Computed values

According to HSE06 on r2SCAN+rVV10 geometries, a t-ZrO₂ (112) slab in vacuum (P42/nmc, 8 cation layers) (indexed in a 3.6 × 3.6 × 5.2 Å basis, double-sided replacement of oxygen with NH, 1 per side per 37 Å² cell) (remark: not checked against measurements; sensitive to the arrangement of H; the k-mesh can miss a band edge) has an Eea averaged over the two sides of 1.48 eV and a calculated energy gap (counting any surface states) of 5.03 eV. At the HSE06 on r2SCAN+rVV10 geometries level, a freestanding (100)-oriented Hf₀.₅Zr₀.₅O₂ thin film 6 cation layers thick, cut from the ferroelectric orthorhombic Pca2_1 phase (c-axis polarization, alternating hafnium and zirconium planes, NH₃ uptake of 2 per 26 Å² per side) (remark: not checked against measurements; sensitive to the arrangement of H; the k-mesh can miss a band edge) shows a χ (bulk CBM, P⁻ surface) of -0.49 eV.